Q: What does PBEsol (partly with r2SCAN force constants) + T-matrix and Boltzmann transport give for a Zr substitutional on Al (Zr_Al) in zinc-blende aluminum arsenide (F-43m) (defect charge +1, conc. 1E20 cm-3, temp. 300 K, relaxation-time approx., w/o free-carrier scattering) (remark: the same calculation in r2SCAN missed its lab check on dopants that give free carriers; the defect's scattering is probably a little low)?
A: The frequency below which phonons carry 50% of the heat is 1.6 THz and the Λph at 50% cumulative κph is 110 nm.

Task: estimate the PBEsol (partly with r2SCAN force constants) + T-matrix and Boltzmann transport result for a Ni substitutional on Zn (Ni_Zn) in wurtzite zinc(II) oxide (defect charge +1, spin moment 3 μB, concentration 1·10²⁰ cm⁻³, RTA solution at T = 300 K, neglecting scattering by free electrons and holes) (remark: the same calculation in r2SCAN missed its lab check on dopants that give free carriers; the defect's scattering is probably a little low; leaves out scattering by the defect's spin or reorientation).
Answer: frequency below which phonons carry 50% of the heat 2.0 THz and Λph at 50% cumulative κph 140 nm

Task: estimate the PBEsol (partly with r2SCAN force constants) + T-matrix and Boltzmann transport result for Ge on C's site in 4H-SiC (P63mc) (4H polytype, hexagonal (h) C site, neutral, 1e20 defects/cm³, 300 K, relaxation-time approximation) (remark: the same calculation in r2SCAN missed its lab check).
Answer: frequency below which phonons carry 50% of the heat 2.6 THz and Λph at 50% cumulative κph 1500 nm

Q: What does HSE06 (partly with r2SCAN force constants) + T-matrix and Boltzmann transport give for a vacancy on N's site in BN (F-43m) (charge +1, no free-carrier scattering, 1e20 defects/cm³, 300 K, relaxation-time approximation) (remark: the same calculation in r2SCAN missed its lab check on dopants that give free carriers; the defect's scattering is probably a little low; from a small supercell, whose images affect the defect strongly; a lower structure may have been missed; this charge state may not be the stable one)?
A: The frequency below which phonons carry 50% of the heat is 6.3 THz and the Λph at 50% cumulative κph is 630 nm.

Q: What does r2SCAN + T-matrix and Boltzmann transport give for a P substitutional on Hf (P_Hf) in monoclinic hafnia (P21/c) (q = +1, P relaxed off-site, no electron–phonon scattering, defect density 1e20 cm⁻³, T = 300 K, relaxation time approximation) (remark: this method missed its lab check on dopants that give free carriers; the defect's scattering is probably a little low; the host's anharmonic force constants fit less well than usual)?
A: The frequency below which phonons carry 50% of the heat is 2.1 THz and the Λph at 50% cumulative κph is 25 nm.

Task: estimate the PBEsol (partly with r2SCAN force constants) + T-matrix and Boltzmann transport result for a Cu substitutional on In (Cu_In) in bixbyite indium(III) oxide (Ia-3) (indium site of S6 point symmetry, charge q = +2, scattering from mobile carriers omitted, [defect] = 1 × 10²⁶ m⁻³, temperature 300 K, relaxation-time approx.) (remark: the same calculation in r2SCAN missed its lab check on dopants that give free carriers; the defect's scattering is probably a little low; sensitive to a small gap between the defect's levels).
Answer: frequency below which phonons carry 50% of the heat 1.4 THz and Λph at 50% cumulative κph 130 nm

Q: What does r2SCAN + T-matrix and Boltzmann transport give for an In substitutional on Al (In_Al) in zinc-blende aluminium phosphide (F-43m) (defect charge q = 0, n_def = 1 × 10^20 cm^-3, T = 300 K, RTA solution) (remark: this method missed its lab check)?
A: The frequency below which phonons carry 50% of the heat is 4.0 THz and the Λph at 50% cumulative κph is 76 nm.

Task: estimate the PBEsol (partly with r2SCAN force constants) + T-matrix and Boltzmann transport result for interstitial Fe in C (Fd-3m) (charge +1, 1 unpaired electron, no free-carrier scattering, 1e20 defects/cm³, 300 K, relaxation-time approximation) (remark: the same calculation in r2SCAN missed its lab check on dopants that give free carriers; leaves out scattering by the defect's spin or reorientation; from a small supercell, whose images affect the defect strongly).
Answer: frequency below which phonons carry 50% of the heat 3.7 THz and Λph at 50% cumulative κph 1800 nm

Task: estimate the PBEsol (partly with r2SCAN force constants) + T-matrix and Boltzmann transport result for a Co substitutional on Ga (Co_Ga) in indium gallium zinc oxide (R3m) (host modeled as ordered, neutral charge state, 2S = 2, 1E20 defects/cc, temperature 300 K, relaxation-time approx.) (remark: the same calculation in r2SCAN missed its lab check; leaves out scattering by the defect's spin or reorientation; the real, disordered material conducts heat much less well).
Answer: frequency below which phonons carry 50% of the heat 1.7 THz and Λph at 50% cumulative κph 170 nm

Q: What does PBEsol (partly with r2SCAN force constants) + T-matrix and Boltzmann transport give for a B substitutional on Si (B_Si) in zinc-blende Ge0.5Si0.5 (modeled as ordered, q = -1 defects at 1E20/cm³, 300 K, single-mode relaxation-time approximation, no phonon scattering by electrons or holes) (remark: the same calculation in r2SCAN missed its lab check on dopants that give free carriers; the real, disordered material conducts heat much less well)?
A: The frequency below which phonons carry 50% of the heat is 1.7 THz and the Λph at 50% cumulative κph is 1000 nm.

Task: estimate the HSE06 (partly with r2SCAN force constants) + T-matrix and Boltzmann transport result for an Al interstitial (Al_i) in zinc-blende boron arsenide (defect charge +1, conc. 1E20 cm-3, temp. 300 K, relaxation-time approx., w/o free-carrier scattering) (remark: the same calculation in r2SCAN missed its lab check on dopants that give free carriers; rough, as its electronic state depends on the k-points; the force constants are rough).
Answer: frequency below which phonons carry 50% of the heat 1.9 THz and Λph at 50% cumulative κph 950 nm

Task: estimate the HSE06 (partly with r2SCAN force constants) + T-matrix and Boltzmann transport result for a F substitutional on As (F_As) in zinc-blende gallium(III) arsenide (F-43m) (within the RTA at T = 300 K, neutral vacancy-interstitial-type complex with fluorine off-center, concentration 1x10^20 cm^-3) (remark: the same calculation in r2SCAN missed its lab check).
Answer: frequency below which phonons carry 50% of the heat 1.2 THz and Λph at 50% cumulative κph 310 nm

Task: estimate the r2SCAN + T-matrix and Boltzmann transport result for a vacancy on Ga's site in beta-Ga2O3 (C2/m) (octahedral Ga site, charge -3, no free-carrier scattering, 1e20 defects/cm³, 300 K, relaxation-time approximation) (remark: this method missed its lab check on dopants that give free carriers; the defect's scattering is probably a little low; a lower structure may have been missed; this charge state may not be the stable one).
Answer: frequency below which phonons carry 50% of the heat 1.9 THz and Λph at 50% cumulative κph 75 nm

Task: estimate the HSE06 (partly with r2SCAN force constants) + T-matrix and Boltzmann transport result for Ge on Si's site in diamond cubic Si (Fd-3m) (neutral, 1e20 defects/cm³, 300 K, relaxation-time approximation) (remark: the same calculation in r2SCAN missed its lab check).
Answer: frequency below which phonons carry 50% of the heat 1.7 THz and Λph at 50% cumulative κph 1400 nm

Q: What does PBEsol (partly with r2SCAN force constants) + T-matrix and Boltzmann transport give for a B substitutional on As (B_As) in ZB indium(III) arsenide (defect charge -2, conc. 1E20 cm-3, temp. 300 K, relaxation-time approx., w/o free-carrier scattering) (remark: the same calculation in r2SCAN missed its lab check on dopants that give free carriers; the defect's scattering is probably a little low; the host's gap nearly or wholly closes in this functional)?
A: The frequency below which phonons carry 50% of the heat is 0.93 THz and the Λph at 50% cumulative κph is 340 nm.

Task: estimate the PBEsol (partly with r2SCAN force constants) + T-matrix and Boltzmann transport result for Na on Si's site in beta-Si3N4 (P63/m) (charge -3, no free-carrier scattering, 1e20 defects/cm³, 300 K, relaxation-time approximation) (remark: the same calculation in r2SCAN missed its lab check on dopants that give free carriers; the defect's scattering is probably a little low; this method makes the pure crystal's conductivity far too high).
Answer: frequency below which phonons carry 50% of the heat 2.6 THz and Λph at 50% cumulative κph 210 nm

Task: estimate the HSE06 (partly with r2SCAN force constants) + T-matrix and Boltzmann transport result for a P substitutional on Al (P_Al) in α-aluminum oxide (R-3c) (q = -2, P relaxed off-site, no electron–phonon scattering, defect density 1e20 cm⁻³, T = 300 K, relaxation time approximation) (remark: the same calculation in r2SCAN missed its lab check on dopants that give free carriers; the defect's scattering is probably a little low).
Answer: frequency below which phonons carry 50% of the heat 3.9 THz and Λph at 50% cumulative κph 48 nm

Q: What does HSE06 (partly with r2SCAN force constants) + T-matrix and Boltzmann transport give for a F interstitial (F_i) in zinc-blende gallium(III) phosphide (defect charge -1, conc. 1E20 cm-3, temp. 300 K, relaxation-time approx., w/o free-carrier scattering) (remark: the same calculation in r2SCAN missed its lab check on dopants that give free carriers; the defect's scattering is probably a little low)?
A: The frequency below which phonons carry 50% of the heat is 1.6 THz and the Λph at 50% cumulative κph is 640 nm.

Task: estimate the r2SCAN + T-matrix and Boltzmann transport result for S on P's site in zinc-blende BP (F-43m) (charge +1, no free-carrier scattering, 1e20 defects/cm³, 300 K, relaxation-time approximation) (remark: this method missed its lab check on dopants that give free carriers).
Answer: frequency below which phonons carry 50% of the heat 5.4 THz and Λph at 50% cumulative κph 610 nm

Task: estimate the r2SCAN + T-matrix and Boltzmann transport result for a Sn substitutional on Sb (Sn_Sb) in cubic aluminum antimonide (defect charge -1, conc. 1E20 cm-3, temp. 300 K, relaxation-time approx., w/o free-carrier scattering) (remark: this method missed its lab check on dopants that give free carriers; the defect's scattering is probably a little low; the change in the bonds probably reaches beyond the atoms calculated).
Answer: frequency below which phonons carry 50% of the heat 1.7 THz and Λph at 50% cumulative κph 380 nm

Task: estimate the HSE06 (partly with r2SCAN force constants) + T-matrix and Boltzmann transport result for a Ca substitutional on Al (Ca_Al) in wurtzite aluminum nitride (P63mc) (defect charge -1, conc. 1E20 cm-3, temp. 300 K, relaxation-time approx., w/o free-carrier scattering) (remark: the same calculation in r2SCAN missed its lab check on dopants that give free carriers; the defect's scattering is probably a little low).
Answer: frequency below which phonons carry 50% of the heat 3.3 THz and Λph at 50% cumulative κph 340 nm

Q: What does HSE06 (partly with r2SCAN force constants) + T-matrix and Boltzmann transport give for a Zr substitutional on Mg (Zr_Mg) in magnesia (Fm-3m) (defect charge +2, conc. 1E20 cm-3, temp. 300 K, relaxation-time approx., w/o free-carrier scattering) (remark: the same calculation in r2SCAN missed its lab check on dopants that give free carriers; the defect's scattering is probably a little low)?
A: The frequency below which phonons carry 50% of the heat is 5.7 THz and the Λph at 50% cumulative κph is 29 nm.

Q: What does r2SCAN + T-matrix and Boltzmann transport give for Ag on In's site in zinc-blende InP (F-43m) (charge -2, no free-carrier scattering, 1e20 defects/cm³, 300 K, relaxation-time approximation) (remark: this method missed its lab check on dopants that give free carriers; the defect's scattering is probably a little low; the change in the bonds probably reaches beyond the atoms calculated)?
A: The frequency below which phonons carry 50% of the heat is 1.2 THz and the Λph at 50% cumulative κph is 460 nm.